Calculations on Ni3Pt2 (R-3m) with r²SCAN yield a states at the Fermi level per eV per atom of its element (Ni 3d) of 0.82 and a states at the Fermi level per eV per atom of its element (Pt 5d) of 0.38.
With r²SCAN, we obtain for Sc3Pd2Zn9 (Immm) a states at the Fermi level per eV per atom of its element (Sc 3d) of 1.31, a states at the Fermi level per eV per atom of its element (Pd 4d) of 0.17 and a states at the Fermi level per eV per atom of its element (Zn 3d) of 0.011.
With r²SCAN, we obtain for Ba6MgIn3 (P21/m) a states at the Fermi level per eV per atom of its element (Ba 5d) of 0.63, a states at the Fermi level per eV per atom of its element (In 5s) of 0.027 and a states at the Fermi level per eV per atom of its element (In 5p) of 0.83.
With r²SCAN+rVV10, we obtain for Rb3Ce2SnS6 (C2/m) a states at the Fermi level per eV per atom of its element (Ce 5d) of 0.004, a states at the Fermi level per eV per atom of its element (Ce 4f) of 5.56, a states at the Fermi level per eV per atom of its element (Sn 5s) of 0.00, a states at the Fermi level per eV per atom of its element (Sn 5p) of 0.004 and a states at the Fermi level per eV per atom of its element (S 3p) of 0.004.